Q: What does r2SCAN meta-GGA give for RbLiSiF6 (space group #163)?
A: The ρ_calc is 2.97 g/cc, the formation energy ΔE_cp relative to the most competing phases is 17 meV per atom and the cohesive energy is 4.75 eV per atom.

Task: estimate the r2SCAN meta-GGA result for La3Pb (space group #221).
Answer: ρ_calc 7.88 g/cc, formation energy ΔE_cp relative to the most competing phases 9 meV per atom, cohesive energy 4.14 eV per atom and total density of states (TDOS) at E_F 1.10 per eV per atom

Task: estimate the r2SCAN+U result for KNaCoO3 (space group Cmcm).
Answer: ρ_calc 3.42 g/cc and formation energy ΔE_cp relative to the most competing phases 49 meV per atom

Task: estimate the r2SCAN meta-GGA result for CsMoSe2 (space group #71).
Answer: ρ_calc 4.48 g/cc, formation energy ΔE_cp relative to the most competing phases 211 meV per atom and cohesive energy 3.63 eV per atom

Task: estimate the DFT (PBE) result for CsCl-type YbIr.
Answer: ρ_calc 15.64 g/cc, formation energy ΔE_cp relative to the most competing phases 148 meV per atom, cohesive energy 4.94 eV per atom and total density of states (TDOS) at E_F 2.46 per eV per atom

Task: estimate the r2SCAN meta-GGA result for BaCu2GeP3 (space group #131).
Answer: ρ_calc 5.10 g/cc, formation energy ΔE_cp relative to the most competing phases 59 meV per atom, cohesive energy 3.88 eV per atom and total density of states (TDOS) at E_F 0.26 per eV per atom

Task: estimate the r2SCAN meta-GGA result for Th3MnBi4N2 (space group #129).
Answer: ρ_calc 10.33 g/cc, formation energy ΔE_cp relative to the most competing phases 34 meV per atom, cohesive energy 5.02 eV per atom and total density of states (TDOS) at E_F 0.23 per eV per atom

Task: estimate the r2SCAN meta-GGA result for Mg2NiGe (space group #194).
Answer: ρ_calc 4.43 g/cc, cohesive energy 3.12 eV per atom and total density of states (TDOS) at E_F 0.367 per eV per atom

Task: estimate the r2SCAN+rVV10 result for BaAg2Hg2S4 (space group P4/nbm).
Answer: ρ_calc 5.91 g/cc, formation energy ΔE_cp relative to the most competing phases 41 meV per atom and cohesive energy 3.16 eV per atom

Q: What does r2SCAN meta-GGA give for YBiO4 (space group #13)?
A: The ρ_calc is 7.62 g/cc, the formation energy ΔE_cp relative to the most competing phases is -8 meV per atom and the cohesive energy is 5.17 eV per atom.

Q: What does r2SCAN meta-GGA give for CsAgO (space group I4/mmm)?
A: The ρ_calc is 5.23 g/cc, the formation energy ΔE_cp relative to the most competing phases is -71 meV per atom and the cohesive energy is 3.00 eV per atom.
Measurements on CsAgO (KAgO type, I-4) find a density of 5.1 g/cm³ (directly measured density).

Q: What does r2SCAN+U give for CrVO5 (space group #9)?
A: The ρ_calc is 4.39 g/cc and the formation energy ΔE_cp relative to the most competing phases is 121 meV per atom.

Q: What does r2SCAN meta-GGA give for Rb2B11C (space group #99)?
A: The ρ_calc is 3.34 g/cc, the cohesive energy is 5.58 eV per atom and the total density of states (TDOS) at E_F is 0.14 per eV per atom.

Q: What does r2SCAN+U give for Na7Mn2Cl9F2 (space group #12)?
A: The ρ_calc is 2.40 g/cc and the formation energy ΔE_cp relative to the most competing phases is 37 meV per atom.

Task: estimate the r2SCAN+rVV10 result for NbVS4Cl4 (space group #5).
Answer: ρ_calc 3.29 g/cc, formation energy ΔE_cp relative to the most competing phases 35 meV per atom and cohesive energy 4.09 eV per atom

Q: What does r2SCAN meta-GGA give for LiClO4 (space group #215)?
A: The ρ_calc is 2.62 g/cc, the formation energy ΔE_cp relative to the most competing phases is 159 meV per atom and the cohesive energy is 2.92 eV per atom.
Experimentally, LiClO4 (Pnma) has a density of 2.429 g/cm³.

Task: estimate the r2SCAN+U result for NaMnPd2O6 (space group C2/m).
Answer: ρ_calc 4.82 g/cc

Task: estimate the r2SCAN+U result for FeAsO4 (space group #109).
Answer: ρ_calc 5.47 g/cc and formation energy ΔE_cp relative to the most competing phases 61 meV per atom
Experimentally, FeAsO4 (monoclinic, P21/c) has a density of 4.32 g/cm³ (single crystal, specific gravity).

Task: estimate the r2SCAN meta-GGA result for Ni3HgGeS2 (space group R-3m).
Answer: ρ_calc 7.76 g/cc, formation energy ΔE_cp relative to the most competing phases 108 meV per atom, cohesive energy 3.70 eV per atom and total density of states (TDOS) at E_F 0.26 per eV per atom

Task: estimate the r2SCAN meta-GGA result for ScRh2Sb (space group I4/mmm).
Answer: ρ_calc 9.41 g/cc, formation energy ΔE_cp relative to the most competing phases 25 meV per atom, cohesive energy 5.23 eV per atom and total density of states (TDOS) at E_F 0.37 per eV per atom

Q: What does DFT (PBE) give for Rb2CuCrCl6 (space group Fm-3m)?
A: The ρ_calc is 3.41 g/cc, the formation energy ΔE_cp relative to the most competing phases is 53 meV per atom and the cohesive energy is 3.13 eV per atom.

Task: estimate the r2SCAN+rVV10 result for Tl4TeO5 (space group I4/m).
Answer: ρ_calc 9.51 g/cc, formation energy ΔE_cp relative to the most competing phases -4 meV per atom and cohesive energy 3.60 eV per atom

Task: estimate the DFT (PBE) result for 9R-SiC (space group R3m).
Answer: ρ_calc 3.17 g/cc, formation energy ΔE_cp relative to the most competing phases 1 meV per atom and cohesive energy 6.41 eV per atom
In experiments on SiC (hexagonal or cubic), the density is 3.217 g/cm³. In experiments on SiC (phase not stated), the cohesive energy is 6.34 eV per atom.

Task: estimate the r2SCAN+rVV10 result for RbBeAs (space group #194).
Answer: ρ_calc 3.89 g/cc, formation energy ΔE_cp relative to the most competing phases 61 meV per atom and cohesive energy 3.09 eV per atom

Q: What does DFT (PBE) give for K3LuCl6 (space group #14)?
A: The ρ_calc is 2.63 g/cc, the formation energy ΔE_cp relative to the most competing phases is -26 meV per atom and the cohesive energy is 3.70 eV per atom.

Q: What does r2SCAN meta-GGA give for PdPtSi (space group P-62m)?
A: The ρ_calc is 12.67 g/cc, the formation energy ΔE_cp relative to the most competing phases is 13 meV per atom, the cohesive energy is 5.55 eV per atom and the total density of states (TDOS) at E_F is 0.17 per eV per atom.

Task: estimate the r2SCAN meta-GGA result for NbRe2Al (space group #225).
Answer: ρ_calc 13.41 g/cc, cohesive energy 6.50 eV per atom and total density of states (TDOS) at E_F 0.73 per eV per atom

Task: estimate the r2SCAN meta-GGA result for Ra4BiAsO (space group I4mm).
Answer: ρ_calc 7.30 g/cc, formation energy ΔE_cp relative to the most competing phases -6 meV per atom and cohesive energy 3.55 eV per atom

Q: What does r2SCAN meta-GGA give for Mg2InSbN4 (space group #31)?
A: The ρ_calc is 5.09 g/cc, the formation energy ΔE_cp relative to the most competing phases is 7 meV per atom and the cohesive energy is 3.89 eV per atom.

Q: What does r2SCAN meta-GGA give for YRe3B2 (space group #191)?
A: The ρ_calc is 13.42 g/cc, the cohesive energy is 6.74 eV per atom and the total density of states (TDOS) at E_F is 0.617 per eV per atom.

Q: What does DFT (PBE) give for UMoB4 (space group #65)?
A: The ρ_calc is 10.00 g/cc, the cohesive energy is 6.80 eV per atom and the total density of states (TDOS) at E_F is 0.83 per eV per atom.

Task: estimate the r2SCAN+rVV10 result for AgCN (space group #160).
Answer: ρ_calc 4.43 g/cc, formation energy ΔE_cp relative to the most competing phases 507 meV per atom and cohesive energy 4.73 eV per atom
When it is measured, the density is 3.95 g/cm³ (given as specific gravity).